DFT results

Cd2HgS3 (Imm2), -0.75% biaxial strain in the (001) plane by Stillinger-Weber (force field) → energy difference ΔE with respect to the unstrained lattice 0.948 meV atom⁻¹, average in-plane normal stress (+ tensile, − compressive) -0.819 GPa
tetragonal AgLiSe (No. 129), +2% biaxial strain in the (001) plane, other dimensions held by PBE+D3(BJ) → energy difference ΔE with respect to the unstrained lattice 5.880 meV atom⁻¹, average in-plane normal stress (+ tensile, − compressive) 2.416 GPa
orthorhombic SnSi₂Ge₃ (No. 44), +2.4% biaxial strain in the (001) plane by MACE-MPA-0 (machine-learned potential) → energy difference ΔE with respect to the unstrained lattice 7.350 meV atom⁻¹, average in-plane normal stress (+ tensile, − compressive) 2.000 GPa
cubic ordered Ga₀.₇₅Al₀.₂₅N (No. 215), +0.5% uniaxial strain along [111] by rSCAN → energy difference ΔE with respect to the unstrained lattice 0.291 meV atom⁻¹, tension-positive uniaxial stress 1.967 GPa
trigonal ordered Mg₀.₂₅Zn₀.₇₅O (No. 156), +2% biaxial strain in the (0001) plane by DFT-PBEsol → energy difference ΔE with respect to the unstrained lattice 5.842 meV atom⁻¹, average in-plane normal stress (+ tensile, − compressive) 3.934 GPa
tetragonal Ru₇Nb₄Ta₃ (No. 99), +0.75% biaxial strain in the (001) plane by DFT-PBE (remark: doubtful) → energy difference ΔE with respect to the unstrained lattice 1.267 meV atom⁻¹
trigonal Mo₂S₂SeTe (No. 156), -3% biaxial strain in the (0001) plane by DFT (LDA) → energy difference ΔE with respect to the unstrained lattice 29.08 meV atom⁻¹, average in-plane normal stress (+ tensile, − compressive) -8.565 GPa
cubic BiRbCs₂F₆ (No. 225), -0.8% biaxial strain in the (001) plane by PET-OMat-S (machine-learned potential) → energy difference ΔE with respect to the unstrained lattice 0.633 meV atom⁻¹, average in-plane normal stress (+ tensile, − compressive) -0.525 GPa
Al2AsSb (R3m), +1% biaxial strain in the (11-20) plane by PBEsol+D3(BJ) → energy difference ΔE with respect to the unstrained lattice 2.122 meV atom⁻¹, average in-plane normal stress (+ tensile, − compressive) 1.304 GPa
trigonal Al₂GaPAs₂ (No. 156), +1.5% biaxial strain in the (0001) plane by rSCAN → energy difference ΔE with respect to the unstrained lattice 5.400 meV atom⁻¹, average in-plane normal stress (+ tensile, − compressive) 2.591 GPa
monoclinic TaHfSi₂O₈ (No. 12), -2.25% biaxial strain in the (100) plane by r2SCAN+D3(BJ) → energy difference ΔE with respect to the unstrained lattice 15.34 meV atom⁻¹, average in-plane normal stress (+ tensile, − compressive) -9.103 GPa
GaAlSb2 (P3m1), -1.5% biaxial strain in the (10-10) plane, other dimensions held by PET-OMAD-S (machine-learned potential) → energy difference ΔE with respect to the unstrained lattice 4.974 meV atom⁻¹, average in-plane normal stress (+ tensile, − compressive) -1.916 GPa
rock-salt TiN (Fm-3m), +1.5% shear strain between [001] and [110] by PET-MAD-S 1.6 (machine-learned potential) → energy difference ΔE with respect to the unstrained lattice 0.781 meV atom⁻¹, shearing stress 1.760 GPa
trigonal In₆SbAs₅ (No. 156), -3% uniaxial strain along [0001], other dimensions held by PBE+D3(BJ) → energy difference ΔE with respect to the unstrained lattice 8.113 meV atom⁻¹, tension-positive uniaxial stress -2.962 GPa
indium nitride (InN), -1.5% biaxial strain in the (10-10) plane by DFT-PBEsol → energy difference ΔE with respect to the unstrained lattice 4.720 meV atom⁻¹, average in-plane normal stress (+ tensile, − compressive) -3.276 GPa
tetragonal perovskite PTO, -1% uniaxial strain along [001] by PET-MAD-S 1.6 (machine-learned potential) → energy difference ΔE with respect to the unstrained lattice 0.054 meV atom⁻¹, tension-positive uniaxial stress -0.171 GPa
trigonal Al₂Ga₂Sb₃P (No. 156), +1.5% biaxial strain in the (0001) plane by PET-OMat-S (machine-learned potential) → energy difference ΔE with respect to the unstrained lattice 4.571 meV atom⁻¹, average in-plane normal stress (+ tensile, − compressive) 1.709 GPa
V5B2Si (I4/mcm), +1% uniaxial strain along [110] by PET-OMAD-S (machine-learned potential) → energy difference ΔE with respect to the unstrained lattice 1.266 meV atom⁻¹, tension-positive uniaxial stress 3.694 GPa
monoclinic ordered W₀.₅Mo₀.₅O₃ (No. 11), +3% biaxial strain in the (001) plane, other dimensions held by DFT (LDA) → energy difference ΔE with respect to the unstrained lattice 34.59 meV atom⁻¹, average in-plane normal stress (+ tensile, − compressive) 12.88 GPa
In3Ga2AlN6 (P3m1), +3% uniaxial strain along [11-20] by PET-OMat-S (machine-learned potential) → energy difference ΔE with respect to the unstrained lattice 7.071 meV atom⁻¹, tension-positive uniaxial stress 5.412 GPa
tetragonal IrSrBaO₄ (No. 107), -3% biaxial strain in the (001) plane, other dimensions held by SevenNet-0 (machine-learned potential) → energy difference ΔE with respect to the unstrained lattice 24.00 meV atom⁻¹, average in-plane normal stress (+ tensile, − compressive) -9.588 GPa
trigonal Zn₂Cd₃MgS₆ (No. 156), +2% biaxial strain in the (0001) plane, other dimensions held by PET-OMat-S+D3(BJ) (machine-learned potential) → energy difference ΔE with respect to the unstrained lattice 7.530 meV atom⁻¹, average in-plane normal stress (+ tensile, − compressive) 2.550 GPa
orthorhombic MoTi₃Si₄ (No. 47), -1.5% biaxial strain in the (010) plane by PET-OMat-S (machine-learned potential) → energy difference ΔE with respect to the unstrained lattice 6.396 meV atom⁻¹, average in-plane normal stress (+ tensile, − compressive) -4.799 GPa
monoclinic ordered CoGe₀.₅Si₀.₅ (No. 4), +1.5% uniaxial strain along [100], other dimensions held by DFT-PBEsol → energy difference ΔE with respect to the unstrained lattice 2.512 meV atom⁻¹, tension-positive uniaxial stress 4.736 GPa
tetragonal ordered Hf₀.₂₅Zr₀.₇₅O₂ (No. 121), +1.5% uniaxial strain along [110] by PET-OMat-S (machine-learned potential) → energy difference ΔE with respect to the unstrained lattice 1.701 meV atom⁻¹, tension-positive uniaxial stress 3.136 GPa
sodium chloride (NaCl), +2% uniaxial strain along [001], other dimensions held by PET-MAD-S 1.6 (machine-learned potential) → energy difference ΔE with respect to the unstrained lattice 1.511 meV atom⁻¹, tension-positive uniaxial stress 1.056 GPa
orthorhombic Ca₂K₃SbO₆ (No. 70), +2.25% shear strain between [001] and [010] by DFT-PBEsol → energy difference ΔE with respect to the unstrained lattice 0.973 meV atom⁻¹, shearing stress 0.933 GPa
La₂GeBr₂, two-dimensional (2D) nanosheet, +2.4% biaxial strain in its plane by DFT (r2SCAN) → energy difference ΔE with respect to the unstrained lattice 8.977 meV atom⁻¹, mean in-plane 2D stress (positive = tensile) 1.769 N/m
monoclinic GeSi₂N₄ (No. 11), -2% biaxial strain in the (001) plane by DFT-PBE → energy difference ΔE with respect to the unstrained lattice 11.93 meV atom⁻¹, average in-plane normal stress (+ tensile, − compressive) -8.566 GPa
WP2 (Cmc21), +2.4% uniaxial strain along [100] by PET-OMAD-S (machine-learned potential) → energy difference ΔE with respect to the unstrained lattice 5.727 meV atom⁻¹, tension-positive uniaxial stress 5.259 GPa
tetragonal NbZrO₄ (No. 115), +1.5% biaxial strain in the (001) plane by DFT-PBEsol → energy difference ΔE with respect to the unstrained lattice 8.407 meV atom⁻¹, average in-plane normal stress (+ tensile, − compressive) 8.586 GPa
trigonal Sn₂TiSSe₅ (No. 156), +3% uniaxial strain along [11-20] by PBE+D3(BJ) → energy difference ΔE with respect to the unstrained lattice 5.315 meV atom⁻¹, tension-positive uniaxial stress 2.605 GPa